DFT results

In₄Se₃S in Cm was studied in r²SCAN+rVV10, where its electron effective mass m* equals 0.12 m₀.
Zn₇MgS₈ in P3m1 was studied in PBE+D3, where its electron effective mass m* equals 0.18 m₀.
MgCdZn2O4 in Pm was studied in DFT (r2SCAN), where its electron effective mass m* equals 0.22 m₀.
A two-dimensional crystal of Sb₂S₃ (antimony trisulfide) in R3̄m (2 ML) was studied in DFT (LDA), where its electron effective mass m* equals 0.14 m₀.